Task: estimate the r²SCAN result for MgNiAl3 [P21/m].
Answer: unscreened free-carrier plasma energy ħω_p 5.87 eV, smallest eigenvalue of the unscreened plasma frequency tensor 4.82 eV, energy of the lowest plasmon mode 15.62 eV, plasmonic FOM (−Re ε/Im ε) at 633 nm 0.27, opaque-surface solar absorptance α_sol 31 % and luminous transmittance of a 10 nm thick film 16 %

Task: estimate the r²SCAN result for GaZrPt2 [P63/mmc, no. 194].
Answer: unscreened free-carrier plasma energy ħω_p 4.37 eV, smallest eigenvalue of the unscreened plasma frequency tensor 3.04 eV, energy of the lowest plasmon mode 14.18 eV, opaque-surface solar absorptance α_sol 52 %, luminous transmittance of a 10 nm thick film 35 % and spectral width of the indefinite-permittivity range 0.07 eV

Q: What does r²SCAN give for Sn3Ag4MgBa2 [P-4m2, no. 115]?
A: The unscreened free-carrier plasma energy ħω_p is 3.88 eV, the smallest eigenvalue of the unscreened plasma frequency tensor is 3.21 eV, the energy of the lowest plasmon mode is 10.49 eV, the plasmonic FOM (−Re ε/Im ε) at 633 nm is 0.36, the opaque-surface solar absorptance α_sol is 43 % and the luminous transmittance of a 10 nm thick film is 37 %.

Task: estimate the r²SCAN+rVV10 result for La6SiP2Te3 [C2/m, no. 12].
Answer: unscreened free-carrier plasma energy ħω_p 3.23 eV, smallest eigenvalue of the unscreened plasma frequency tensor 2.74 eV, energy of the lowest plasmon mode 14.25 eV, opaque-surface solar absorptance α_sol 68 %, luminous transmittance of a 10 nm thick film 56 % and spectral width of the indefinite-permittivity range 0.00 eV

Task: estimate the r²SCAN result for Au2Ag3Mg2 [C2/m, no. 12].
Answer: unscreened free-carrier plasma energy ħω_p 7.14 eV, smallest eigenvalue of the unscreened plasma frequency tensor 6.81 eV, plasmonic FOM (−Re ε/Im ε) at 633 nm 2.6, opaque-surface solar absorptance α_sol 17 %, luminous transmittance of a 10 nm thick film 39 % and spectral width of the indefinite-permittivity range 0.00 eV

Q: What does r²SCAN give for Ga2Ca4Si5 [P2/m, no. 10]?
A: The unscreened free-carrier plasma energy ħω_p is 3.50 eV, the smallest eigenvalue of the unscreened plasma frequency tensor is 3.26 eV, the energy of the lowest plasmon mode is 13.44 eV, the opaque-surface solar absorptance α_sol is 49 %, the luminous transmittance of a 10 nm thick film is 26 % and the spectral width of the indefinite-permittivity range is 0.00 eV.

Task: estimate the r²SCAN result for Cu5Pd6Ge [Immm, no. 71].
Answer: unscreened free-carrier plasma energy ħω_p 4.96 eV, smallest eigenvalue of the unscreened plasma frequency tensor 4.84 eV, plasmonic FOM (−Re ε/Im ε) at 633 nm 0.55, opaque-surface solar absorptance α_sol 36 %, luminous transmittance of a 10 nm thick film 29 % and spectral width of the indefinite-permittivity range 0.00 eV

Task: estimate the r²SCAN result for AuPtSr2N [P4/mmm, no. 123].
Answer: unscreened free-carrier plasma energy ħω_p 4.38 eV, smallest eigenvalue of the unscreened plasma frequency tensor 3.48 eV, energy of the lowest plasmon mode 3.56 eV, optical transparency window width ΔE above the plasmon 0.00 eV, plasmonic FOM (−Re ε/Im ε) at 633 nm 0.45 and opaque-surface solar absorptance α_sol 50 %